Calculated properties

GW (G₀W₀@r²SCAN) gives LiNbO3-type ZnGeO3 in R3c a calculated VBM–CBM gap of 4.08 eV.
HSE06 gives AlB3N4 in P-4m2, tetragonal (under 12 GPa) a calculated VBM–CBM gap of 4.75 eV.